Crystal	Space group	Theory	Electron-phonon coupling constant λ (r2SCAN)
titanium niobium arsenide (TiNbAs)	Pnma, #62	linear response in r2SCAN	0.35
Ti2ZnN	Cmcm	linear response in r2SCAN	0.45
CGeV2 MAX phase	-	linear response in r2SCAN	0.49
ZrIrSi	Pnma	linear response in r2SCAN	0.69